## amorphous In-Ga-Zn oxide (In:Ga:Zn = 3:1:1), O atom (bonded to 3 In; 3.35 Å from the defect) at an O vacancy holding two H (charge +2; as one H on metal and a hydroxyl; the missing O was bonded to 3 In and 1 Zn; nearest metals In at 2.1 Å, In at 2.2 Å, Zn at 2.7 Å, In at 2.7 Å and Zn at 2.9 Å)
HSE06 on r2SCAN geometries results
remark: such values missed their lab check; a learned potential made the glass
¹⁷O NMR quadrupolar coupling parameter C_Q: 5.44 MHz